Computed values

1. Al2GeSiO7 (Cm), F substituting for O (site 5 of 5), 14.3% F: r2SCAN d_avg (doped site to nearest atom) 1.601 Å, per-atom volume change ΔV/V0 29.08 %
2. CSi₇ (No. 160), H(C) defect, substitution level 1/4: PBEsol d_avg (doped site to nearest atom) 1.528 Å, per-atom volume change ΔV/V0 4.362 %
3. BaAlSiH (P3m1), Ge substituting for Al, under +0.5% of biaxial strain in the (0001) plane (on the ordered crystal's own axes), 1 in 9: PBE (remark: doubtful) d_avg (doped site to nearest atom) 1.701 Å
4. Si₃C (No. 2), O(C) defect, substitution level 1/8: r2SCAN d_avg (doped site to nearest atom) 1.443 Å, per-atom volume change ΔV/V0 -0.930 %